diffusion of the interstitial H along the coincidence interface of tetragonal MoSi2(110) with Ru(0001), 7:19 coincidence cell, rotation angle 4.2°, Ru strained by 1.6% and 1.3% by RPBE (remark: the same calculation in r2SCAN missed its lab check; an idealized interface) -> [1̄11] migration barrier 0.42 eV, in-plane diffusion barrier ⊥ [1̄11] 0.42 eV, minimum migration barrier over directions, relative to the bulk value 0.06 eV, migration barrier in the easiest direction minus the bulk's, plus the segregation energy -0.85 eV
Si vacancy on the Si-terminated (001) surface of ThSi₂-type LaSi₂, lowest-energy termination, no surface reconstruction by DFT-PBEsol (remark: the same calculation in r2SCAN missed its lab check on pure metals' adatoms; its lowest form is 2 × Si vacancy plus Si adatom; this ideal face wouldn't be stable in equilibrium) -> migration energy along the slower of two perpendicular surface directions 1.38 eV, migration barrier counted from the lowest metastable state on its path (along the slower of two perpendicular surface axes) 1.08 eV, migration energy along the faster of two perpendicular surface directions 1.34 eV, migration barrier counted from the lowest metastable state on its path (along the faster of two perpendicular surface axes) 1.04 eV
IrSi [Pnma], Mg migration by the vacancy mechanism, on Si's site, paired with a vacancy of Si, axes b < a < c by RPBE on r2SCAN geometries (remark: not checked against measurements; an upper bound; activation energies built on it missed their lab check) -> migration barrier E_m (∥ [010]) 1.22 eV, upper bound on the migration barrier for three-dimensional diffusion 1.89 eV, energy of the highest solute–vacancy exchange transition state above the lowest-energy solute–vacancy pair 0.27 eV
diffusion of the pair of substitutional Mo and a vacancy on Ti sites along the (011) twin boundary in C54 TiSi2, with a the shortest axis and c the longest by DFT-r2SCAN (remark: not checked against measurements; a path might leave an antisite behind) -> [100] migration barrier 5.09 eV, minimum migration barrier over directions, relative to the bulk value -0.81 eV, migration barrier in the easiest direction minus the bulk's, plus the segregation energy -1.22 eV
diffusion of the interstitial B along the coincidence interface of tetragonal MoSi2(110) with Ta-terminated WC-type TaN(0001), 4:9 supercell match, relative rotation 0.1°, with the strain (2.8% and 2.5%) applied to TaN by DFT-r2SCAN (remark: this method missed its lab check; an idealized interface) -> [1̄11] migration barrier 1.92 eV, in-plane diffusion barrier ⊥ [1̄11] 2.43 eV, minimum migration barrier over directions, relative to the bulk value -0.23 eV, migration barrier in the easiest direction minus the bulk's, plus the segregation energy -2.07 eV
Mo₃Si [Pm3̄n, No. 223], Cr diffusion via vacancies, occupying the Mo lattice site, associated with a missing Mo atom by DFT-r2SCAN (remark: not checked against measurements; activation energies built on it missed their lab check) -> migration barrier in all three dimensions 2.67 eV, energy of the highest solute–vacancy exchange transition state above the lowest-energy solute–vacancy pair 2.45 eV
cubic GaSb, migration of the Cl interstitial, path: the lowest for long-range travel, charge -1 by DFT-PBEsol (remark: not checked against measurements) -> migration energy barrier 0.90 eV
Ru₂Al₃ [I4/mmm, No. 139], Co diffusion via vacancies, occupying the Al lattice site, associated with a missing Al atom by DFT-r2SCAN (remark: not checked against measurements; an upper bound; activation energies built on it missed their lab check) -> migration energy in the (001) plane 1.04 eV, upper bound on the migration barrier for three-dimensional diffusion 3.06 eV, energy of the highest solute–vacancy exchange transition state above the lowest-energy solute–vacancy pair 0.64 eV
NbC [Fm3̄m, No. 225], Bi diffusion via vacancies, occupying the C lattice site, associated with a missing C atom by optB86b-vdW on r2SCAN geometries (remark: not checked against measurements; activation energies built on it missed their lab check) -> migration barrier in all three dimensions 3.52 eV, energy of the highest solute–vacancy exchange transition state above the lowest-energy solute–vacancy pair 2.99 eV
IrAl [Pm3̄m, No. 221], Ru diffusion via vacancies, from substitutional Ru on the Al sublattice plus an Al vacancy, the most stable pair having Ru on an Ir site by PBEsol on r2SCAN geometries (remark: not checked against measurements; an upper bound; activation energies built on it missed their lab check) -> migration barrier in all three dimensions 2.11 eV, energy of the highest solute–vacancy exchange transition state above the lowest-energy solute–vacancy pair 1.73 eV
NbSi₂ [P6₂22, No. 180], K diffusion via vacancies, occupying the Si lattice site, associated with a missing Si atom by optB86b-vdW on r2SCAN geometries (remark: not checked against measurements; activation energies built on it missed their lab check) -> migration barrier E_m (∥ [001]) 2.21 eV, upper bound on the migration barrier for three-dimensional diffusion 2.50 eV, energy of the highest solute–vacancy exchange transition state above the lowest-energy solute–vacancy pair 2.09 eV
diffusion of the pair of substitutional S and a vacancy on Co sites in bulk CoSi2 by DFT-PBEsol (remark: the same calculation in r2SCAN missed its lab check; a path might leave an antisite behind) -> activation energy for migration 2.34 eV
Nb4N3 [I4/mmm], In migration by the vacancy mechanism, on Nb's site, paired with a vacancy of Nb by optB86b-vdW on r2SCAN geometries (remark: not checked against measurements; activation energies built on it missed their lab check) -> migration energy in the (001) plane 3.90 eV, upper bound on the migration barrier for three-dimensional diffusion 4.29 eV, energy of the highest solute–vacancy exchange transition state above the lowest-energy solute–vacancy pair 2.77 eV
Ta [Im3̄m, No. 229], migration of the Pd interstitial by PBEsol on r2SCAN geometries (remark: not checked against measurements; activation energies built on it missed their lab check) -> migration barrier in all three dimensions 0.16 eV
diffusion of the Ti vacancy along the coherent interface of C54 TiSi2(001) with O-terminated α-quartz SiO2(0001), 1:1 commensurate surface cells, twist angle 0.1°, in-plane strains of -2.9% and -3.4% in SiO₂, axes chosen so that a < b < c by RPBE (remark: the same calculation in r2SCAN missed its lab check; an idealized interface) -> [110] migration barrier 2.47 eV, in-plane diffusion barrier ⊥ [110] 2.47 eV, minimum migration barrier over directions, relative to the bulk value -1.10 eV, migration barrier in the easiest direction minus the bulk's, plus the segregation energy -3.20 eV
VN [P6̄m2, No. 187], Au diffusion via vacancies, occupying the N lattice site, associated with a missing N atom by RPBE on r2SCAN geometries (remark: not checked against measurements; an upper bound; activation energies built on it missed their lab check) -> migration energy in the (001) plane 3.41 eV, upper bound on the migration barrier for three-dimensional diffusion 3.41 eV, energy of the highest solute–vacancy exchange transition state above the lowest-energy solute–vacancy pair 1.55 eV
TaN [P-62m], Cr migration by the vacancy mechanism, on Ta's site, paired with a vacancy of Ta by RPBE on r2SCAN geometries (remark: not checked against measurements; activation energies built on it missed their lab check) -> migration energy in the (001) plane 3.88 eV, upper bound on the migration barrier for three-dimensional diffusion 4.55 eV, energy of the highest solute–vacancy exchange transition state above the lowest-energy solute–vacancy pair 1.74 eV
NbB2 [P6/mmm], Mo migration by the vacancy mechanism, on Nb's site, paired with a vacancy of Nb by optB86b-vdW on r2SCAN geometries (remark: not checked against measurements; activation energies built on it missed their lab check) -> migration energy in the (001) plane 5.56 eV, upper bound on the migration barrier for three-dimensional diffusion 8.25 eV, energy of the highest solute–vacancy exchange transition state above the lowest-energy solute–vacancy pair 5.09 eV
WSi₂ [I4/mmm, No. 139], Re diffusion via vacancies, occupying the W lattice site, associated with a missing W atom by DFT-r2SCAN (remark: not checked against measurements; a structure wasn't relaxed in its final electronic state; an upper bound; activation energies built on it missed their lab check) -> migration energy in the (001) plane 7.11 eV, upper bound on the migration barrier for three-dimensional diffusion 9.73 eV, energy of the highest solute–vacancy exchange transition state above the lowest-energy solute–vacancy pair 6.72 eV
diffusion of the pair of substitutional P and a vacancy on Ni sites in bulk NiAl by RPBE (remark: the same calculation in r2SCAN missed its lab check; a path might leave an antisite behind) -> activation energy for migration 1.81 eV
HfC [Fm3̄m, No. 225], In diffusion via vacancies, occupying the Hf lattice site, associated with a missing Hf atom by PBEsol on r2SCAN geometries (remark: not checked against measurements; a lower resting form isn't counted; a lower path may be missing; activation energies built on it missed their lab check) -> migration barrier in all three dimensions 4.91 eV, energy of the highest solute–vacancy exchange transition state above the lowest-energy solute–vacancy pair 3.10 eV
diffusion of the pair of substitutional P and a vacancy on Al sites in bulk CsCl-type RhAl by RPBE (remark: not checked against measurements) -> activation energy for migration 2.13 eV
MoSi2 [I4/mmm], Sc migration by the vacancy mechanism, on Mo's site, paired with a vacancy of Mo by DFT-r2SCAN (remark: not checked against measurements; an upper bound; activation energies built on it missed their lab check) -> migration energy in the (001) plane 6.30 eV, upper bound on the migration barrier for three-dimensional diffusion 8.71 eV, energy of the highest solute–vacancy exchange transition state above the lowest-energy solute–vacancy pair 3.10 eV
Ta2AlC [P63/mmc], Ti migration by the vacancy mechanism, starting from Ti on Al's site and a vacancy of Al, whose lowest pair has Ti moved to Ta's site by optB86b-vdW on r2SCAN geometries (remark: not checked against measurements; activation energies built on it missed their lab check) -> migration energy in the (001) plane 1.33 eV, energy of the highest solute–vacancy exchange transition state above the lowest-energy solute–vacancy pair 1.33 eV